Simulation summary

Crystal; Space group; Case; Method; Remark; Result
α-quartz SiO2; P3221; Hf on Si's site next to interstitial F, net spin 1 μB at charge 0 and 0 μB at charge -1, in a metastable form at charge 0; DFT-HSE06; -; "E(0/-1) - E_VBM 1.83 eV; E_CBM - E(0/-1) 5.99 eV"
baddeleyite-type hafnium oxide; -; aluminum–tantalum defect pair (Al_Hf–Ta_Hf), charge 0, atom: Ta with 7 O at 1.95 to 2.26 Å, part of the defect; r2SCAN ΔSCF; "such values missed their lab check, which had only other elements; the frozen core may make Ta's shifts 10 to 20% too large"; "Ta 4f XPS chemical shift vs. Ta on the Hf site (q = +1) -0.43 eV; initial-state contribution to the Ta 4f core-level shift relative to substitutional Ta on the Hf site in charge state +1 -0.44 eV; final-state contribution to the Ta 4f core-level shift relative to Ta on the Hf site in charge state +1 0.01 eV"